{"formula": "GaAlSb2", "sg": "I-42d, #122", "case": "Mg incorporated on the Ga sublattice, at the defect's most favorable μ limit", "xc": "r²SCAN+rVV10 with HSE06 band edges", "formation energy E_f of the defect with charge 0 for a Fermi level at the top of the valence band [eV]": 0.86, "formation energy E_f of the defect with charge -1 for a Fermi level at the top of the valence band [eV]": 0.88}
{"formula": "monoclinic GaAlO3", "sg": "C2/m, #12", "case": "(20-1) face, outermost layer Ga, subsurface O, from the bulk band edges", "xc": "HSE", "conduction band minimum below the vacuum level [eV]": 3.9}
{"formula": "PbHfCl6", "sg": "P-31c, #163", "xc": "HSE", "calculated single-layer band gap [eV]": 5.12}
{"formula": "AgGa0.733Rh0.267O2", "sg": "R-3m", "case": "random alloy", "xc": "HSE", "calculated energy gap [eV]": 2.0}
{"formula": "ZrAl3-type Pd3In", "sg": "I4/mmm, #139", "case": "neutral Pd vacancy, 4d site (0, 0.5, 0.25), under Pd-rich conditions", "xc": "r²SCAN", "defect formation energy [eV]": 1.1}
{"formula": "Dy2O3", "sg": "Ia-3", "case": "F on O's site, in the growth that favours it most", "xc": "r²SCAN with HSE06 band edges", "remark": "further charges may be stable", "formation energy E_f of the defect with charge +1 for a Fermi level at the top of the valence band [eV]": -4.20, "formation energy E_f of the defect with charge -1 for a Fermi level at the top of the valence band [eV]": 6.35}
{"formula": "Cu2Zn0.25Co0.75GeS4", "sg": "I-42m", "case": "random alloy", "xc": "r²SCAN", "ΔEf [eV atom⁻¹]": -0.5}
{"formula": "Ti4Ge3Si", "sg": "P2_1/m, #11", "case": "dilute Sn solute", "xc": "r²SCAN", "remark": "it replaces Ge; with a chemical potential of 0.0 eV for the replaced atom", "enthalpy of dissolution of the solute from its elemental form [eV]": 1.27}